Calculated properties

Formula, Symmetry, Theory, Remark, Formation energy [eV per atom], observed
Ti2V2GeSi, #99, OFR2, doubtful: it includes the strain energy of another functional's geometry, -0.6, -
CaY2Cu2Au, I4mm, PBEsol, -, -0.4, -
Cr3Si-type V3Pt, -, SCAN, -, -0.7, -
NbW3S2Se6, #156, rVV10, -, -0.6, -
Hg2Te2SeS3, Cm, r2SCAN+D3(BJ), -, -0.1, -
Zr2RuPd intermetallic, #225, r2SCAN, -, -0.6, -
BaMgPt2O6, Amm2, LDA, doubtful: it includes the strain energy of another functional's geometry, -1.8, -
LiAgTa2Se6 (lithium silver tantalum selenide), #146, r2SCAN, -, -0.7, -
LaYGaIn intermetallic, #216, r2SCAN, -, -0.6, -
NbAu intermetallic, #51, LDA, -, -0.2, -
Pt3Cd2Cu intermetallic, #164, OFR2, -, -0.2, -
HfZr2S6 (hafnium zirconium sulfide), #148, rVV10, -, -1.7, -
In3Zn, Pm-3m, LDA, -, 0.1, -
TiNiCuSi2 (titanium nickel copper silicide), #119, SevenNet-0 (machine-learned potential), -, -0.5, -
Si2TiS3Se3, #156, rVV10, -, -0.7, -
ScPd2InGa2, P-3m1, HSE06, doubtful: it includes the strain energy of another functional's geometry, -0.7, -
Au4InPd7 intermetallic, #215, OFR2, -, 0.2, -
Co2IrAl3 intermetallic, #123, RPA@PBEsol, doubtful: it includes the strain energy of another functional's geometry, -0.7, -
In2C (indium carbide), #194, TM, -, 0.7, -
Pt5Ni, P4/mmm, PET-OMat-S (machine-learned potential), -, 0.0, -
NaBiTi2O6 (sodium bismuth titanium oxide), #99, PBEsol, -, -2.5, -
V3TaRu2 intermetallic, #123, r2SCAN, -, -0.3, -
AgCuS, Cmcm, N12, -, -0.1, -
KInF2Cl2, P4/mmm, TM, -, -2.2, -
MgTlSbCl6, #149, rMS-RPBEl, -, -1.2, -
Ga2SeTe2, #9, r2SCAN+D3(BJ)-ATM, doubtful: it includes the strain energy of another functional's geometry, -0.5, -
Ba2GeAl, #160, vdW-DF3-opt2, -, -0.4, -
CdTlP3O6, #146, SevenNet-0 (machine-learned potential), -, -1.5, -
Mg2In3 intermetallic, #166, PBEsol, -, -0.1, -
Nb2C (niobium carbide), #164, r2SCAN, -, -0.6, Nb2C (phase not stated): formation enthalpy -190 kJ/mol (298 K)
Ag2HgI4, I-42m, r2SCAN+D3(BJ), -, -0.5, -
HgMg3Te2Se2, #38, TM, -, -0.8, -